Task: estimate the DFT-LDA result for sodium silver titanium selenide (NaAg$_3$TiSe$_4$) [#215].
Answer: wavenumber of the lowest-lying optical phonon at the Brillouin zone centre (negative if imaginary) 36.19 cm-1, mean high-frequency relative permittivity 6.642, orientationally averaged refractive index in the long-wavelength limit 2.577 and birefringence n$_∥$ − n$_⊥$ relative to the optic axis 0.000

Task: estimate the SevenNet-0 (machine-learned potential) result for EuC2 [I4/mmm].
Answer: wavenumber of the lowest-lying optical phonon at the Brillouin zone centre (negative if imaginary) 175.3 cm-1

Task: estimate the r²SCAN result for Cd4S3Se [Amm2].
Answer: wavenumber of the lowest-lying optical phonon at the Brillouin zone centre (negative if imaginary) 36.61 cm-1, lattice thermal conductivity (κ$_{xx}$ + κ$_{yy}$ + κ$_{zz}$)/3 at 300 K 8.863 W/(m K) and orientation-averaged phonon thermal conductivity at 300 K for isotopically pure material 9.117 W/(m K)

Task: estimate the DFT-LDA result for calcium tin sulfide (CaSn$_2$S$_3$) [#139].
Answer: wavenumber of the lowest-lying optical phonon at the Brillouin zone centre (negative if imaginary) 53.99 cm-1

Q: What does DFT-LDA give for half-Heusler lithium zinc arsenide [#216]?
A: The wavenumber of the lowest-lying optical phonon at the Brillouin zone centre (negative if imaginary) is 188.9 cm-1.

Q: What does HSE give for Ca$_3$SeC$_3$ [#187] (-2.25% uniaxial deformation along [0001], cell otherwise fixed)?
A: The wavenumber of the lowest-lying optical phonon at the Brillouin zone centre (negative if imaginary) is 89.12 cm-1.

Q: What does HSE06+D3(BJ) give for SnPtS$_3$Se [#8]?
A: The wavenumber of the lowest-lying optical phonon at the Brillouin zone centre (negative if imaginary) is 94.05 cm-1.

Q: What does DFT-LDA give for CaMg$_2$Au$_2$ intermetallic [#139]?
A: The wavenumber of the lowest-lying optical phonon at the Brillouin zone centre (negative if imaginary) is 73.81 cm-1.

Q: What does GGA-PBEsol give for CdZn$_3$SSe$_3$ [#8]?
A: The wavenumber of the lowest-lying optical phonon at the Brillouin zone centre (negative if imaginary) is 42.14 cm-1.

Q: What does rVV10 give for CoFBr [#11]?
A: The wavenumber of the lowest-lying optical phonon at the Brillouin zone centre (negative if imaginary) is 86.08 cm-1.

Task: estimate the GGA-PBEsol result for Mn2AlSi [P4/mmm].
Answer: wavenumber of the lowest-lying optical phonon at the Brillouin zone centre (negative if imaginary) 215.7 cm-1

Q: What does GGA-PBEsol give for L21 VRu$_2$Si (under an applied pressure of 10 GPa) (remark: not the ground state)?
A: The wavenumber of the lowest-lying optical phonon at the Brillouin zone centre (negative if imaginary) is 255.3 cm-1.

Q: What does PET-OMat-S (machine-learned potential) give for yuanjiangite (AuSn) (biaxially strained by +2.4% in the (0001) plane)?
A: The wavenumber of the lowest-lying optical phonon at the Brillouin zone centre (negative if imaginary) is 35.16 cm-1.

Q: What does r²SCAN give for strontium zincate [#62] (under an applied pressure of 8 GPa)?
A: The wavenumber of the lowest-lying optical phonon at the Brillouin zone centre (negative if imaginary) is 35.42 cm-1.

Task: estimate the r²SCAN result for MgAg$_2$SiS$_4$ [#121] (at the lattice parameters of MgAg$_2$GeS$_4$).
Answer: wavenumber of the lowest-lying optical phonon at the Brillouin zone centre (negative if imaginary) 51.13 cm-1, mean high-frequency relative permittivity 5.216 and orientationally averaged refractive index in the long-wavelength limit 2.284

Task: estimate the MACE-MPA-0 (machine-learned potential) result for YHf$_2$Al$_6$ intermetallic [#191].
Answer: wavenumber of the lowest-lying optical phonon at the Brillouin zone centre (negative if imaginary) 83.08 cm-1

Q: What does DFT-LDA give for AsSe₂Tl [R3m, No. 160] (using the TlAsTe₂ cell parameters)?
A: The wavenumber of the lowest-lying optical phonon at the Brillouin zone centre (negative if imaginary) is 13.68 cm-1.

Task: estimate the r²SCAN result for magnesium lead tin sulfide (MgPb$_3$SnS$_5$) [#160].
Answer: wavenumber of the lowest-lying optical phonon at the Brillouin zone centre (negative if imaginary) 30.90 cm-1

Q: What does GGA-PBEsol give for CaLaAuGa intermetallic [#216]?
A: The wavenumber of the lowest-lying optical phonon at the Brillouin zone centre (negative if imaginary) is 61.66 cm-1.

Task: estimate the r²SCAN result for manganese germanide (Mn$_3$Ge) [#139] (biaxially strained by -0.5% in the (100) plane) (remark: not the ground state).
Answer: wavenumber of the lowest-lying optical phonon at the Brillouin zone centre (negative if imaginary) 178.4 cm-1

Q: What does r²SCAN give for CuAu-type In$_{0.5}$Ga$_{0.5}$As (+3% uniaxial deformation along [001], cell otherwise fixed) (remark: doubtful: the differences between the cells may be largely numerical noise or rounding)?
A: The wavenumber of the lowest-lying optical phonon at the Brillouin zone centre (negative if imaginary) is 71.93 cm-1.

Task: estimate the GGA-PBEsol result for gold gallium sulfide (AuGaS$_2$) [#122].
Answer: wavenumber of the lowest-lying optical phonon at the Brillouin zone centre (negative if imaginary) -31.12 cm-1

Task: estimate the GGA-PBEsol result for strontium tin sulfide (SrSn$_2$S$_3$) [#164].
Answer: wavenumber of the lowest-lying optical phonon at the Brillouin zone centre (negative if imaginary) 42.17 cm-1

Q: What does DFT-LDA give for alpha-PbO [P4/nmm] (+3% biaxial strain in the (110) plane, other dimensions held)?
A: The wavenumber of the lowest-lying optical phonon at the Brillouin zone centre (negative if imaginary) is 81.10 cm-1.